We ran HSE06 ΔSCF on r²SCAN+rVV10 geometries on a surface In atom (bonded to 4 O, and to I of the adsorbate; 1.1 Å below the adsorbate-free surface's top heavy atom) beside intact adsorbed SiH2I2 on bare a-InGaZnO<sub>4</sub> surface (surface coverage 0.86 nm⁻²) (remark: its lab check passed, but had no case like this; one small patch, and a learned potential made the glass; at best metastable, as a reacted form is lower) and found that its In 3d5/2 BE shift from the substrate signal is -0.43 eV. When electron-attachment-induced NiPr<sub>2</sub> loss from gas-phase SnCl<sub>3</sub>(NiPr<sub>2</sub>) giving SnCl<sub>3</sub>⁻ is calculated with PBE0-D3(BJ)//ωB97X-D3(BJ) (remark: not checked against measurements), the thermodynamic threshold (T = 0 K) is -1.61 eV. When a boron-for-silicon substitution in α-quartz silica in No. 154 (charge 0, spin 1/2, about C1 symmetry, nucleus: Si with 4 O at 1.61 Å, 4.14 Å from the atom with the most spin) is calculated with PBEsol on HSE06 geometries, the site spin magnetisation (Voronoi-cell integration) is 0.001 electrons. When solid C8H20GeN2O2 (SMILES CN(C)CC[O][Ge][O]CCN(C)C) (crystalline molecular solid of P212121 symmetry, 8 formula units per primitive unit cell) is calculated with PBE0-D4//rev-vdW-DF2 (remark: the same calculation in rev-vdW-DF2 missed its lab check on differences between like compounds), the sublimation energy excluding zero-point and thermal contributions is 85.3 kJ mol⁻¹, the approximate solid-to-gas enthalpy change at 298 K (static energy change − 2RT) is 80.3 kJ mol⁻¹ and the ΔE<sub>disp</sub> (D4 part of the static sublimation energy) is 85.7 kJ mol⁻¹. We ran RPBE on r²SCAN geometries on substitutional Ru on the Ta site in amorphous TaN (arithmetic mean over sites) (remark: not checked against measurements; a learned potential made the glass) and found that its substitutional formation energy referenced to bulk Ru and bulk Ta is 2.24 eV. We ran r²SCAN+rVV10 on the reaction O-H* + HfCp(NMe2)3 → O-Hf(C5H5)(NMe2)2* + HNMe2 (HfCp(NMe2)3 = (cyclopentadienyl)tris(dimethylamido)hafnium) at a full inhibitor layer of methanesulfonic acid (bound by MeSO3H + OH* → CH3SO3* + H2O; 4.2 per nm²) on amorphous HfO<sub>2</sub> film surface with an areal OH density of 6.7/nm² (1.19 nm² supercell) (remark: an unconfirmed saddle; one patch of a glass that a learned potential made) and found that its q<sub>B</sub>(reacting H, TS) from Bader charge analysis is 0.59 e, its q<sub>B</sub>(reacting Hf, TS) from Bader charge analysis is 2.48 e and its q<sub>B</sub>(reacting N, TS) from Bader charge analysis is -1.18 e. When one CO molecule in organosilicate glass (SiCOH) with one methyl group to each Si (modelled as Si22C22O33H66) (at one cell's bottleneck, centred 1.76 Å from the nearest atom of the undisturbed glass, closest contact O to H 2.34 Å) is calculated with transition-state theory on r²SCAN+rVV10 (remark: not checked against measurements; the glass is a bond-switching model; uncertain by an order of magnitude or more; a real film may be far more permeable), the log10(P in mol/m/s/Pa) for the given cell, dilute-gas regime, 25 °C is -18.3, the log10(P in mol/m/s/Pa) for the given cell, dilute-gas regime, 200 °C is -17.1 and the log10(P in mol/m/s/Pa) for the given cell, dilute-gas regime, 400 °C is -16.4. When a hydroxyl's O at interstitial H (charge -1; with two electrons trapped on metals) in amorphous In-Zn oxide (In:Zn = 1:2) is calculated with LAK on r²SCAN geometries (remark: such values missed their lab check; a learned potential made the glass; most sites may ionize in a larger cell; some sites include a lasting rearrangement of the glass; most sites are probably less stable than at charge +1), the average absolute ¹⁷O quadrupole coupling constant C_Q for 8 sites is 5.66 MHz, the minimum absolute nuclear quadrupole coupling constant C_Q of oxygen-17 among 8 sites is 3.69 MHz, the maximum magnitude of the ¹⁷O quadrupolar coupling constant C_Q over 8 sites is 6.92 MHz and the ¹⁷O C_Q magnitude std. dev. (1σ, 8 sites) is 1.14 MHz. We ran r²SCAN with half a core hole on an O atom (of a hydroxyl; neighbours Zn at 2.02 Å (which has 4 O), In at 2.29 Å (6 O), Zn at 2.32 Å (5 O); H at 0.970 Å; 0.97 Å from the defect) at interstitial H (charge +1; as a hydroxyl; nearest metals Zn at 2.3 Å, Zn at 2.6 Å, Zn at 2.7 Å, In at 2.8 Å and In at 2.8 Å) in a-InGaZnO (In:Ga:Zn = 4:2:3) (remark: such values missed their lab check; a learned potential made the glass) and found that its O K-edge absorption onset shift relative to the same atom without the defect is 2.38 eV and its shift in the center of gravity of the O K-edge absorption relative to the same atom without the defect is 1.21 eV. We ran r2SCAN meta-GGA on a defect pair of a chlorine interstitial defect and a substitutional antimony atom in diamond cubic silicon in No. 227 (charge 0, C1 symmetry, local vibrational mode: the only one) (remark: may depend on the cell's size and k-points) and found that its harmonic frequency ω is 534 cm^-1 and its harmonic wavenumber (³⁷Cl in place of ³⁵Cl at the defect's Cl) is 532 cm-1. When a silicon dangling bond back-bonded to three silicon atoms near the interface of HfO<sub>2</sub> with Si(001) (0.7 Å into the Si from interface 2, the lower (001) face of Si against HfO2, total charge 0, reaction: Si• + H2O → Si-OH + H) is calculated with HSE06 hybrid DFT (remark: one path at one site in one model; the molecule starts bonded to another atom; the released atom ends up bonded, not free; an end point may not be fully relaxed; not checked against measurements), the initial-state energy on the reaction path, measured from the bare neutral dangling bond and isolated H<sub>2</sub>O is -0.55 eV. We ran optB88-vdW on rev-vdW-DF2 geometries on an ordered monolayer of the phosphonic acid C12H27O3P (R-PO(OH)2 → RPO3* + H2, R = dodecyl) on clean Mo(110) single-crystal surface (3.58 molecules/nm², 1 per cell) (remark: this kind of calculation missed its lab check; such changes were mostly too negative; noisy by about 0.05 eV) and found that its ΔWF upon coating is -1.82 eV.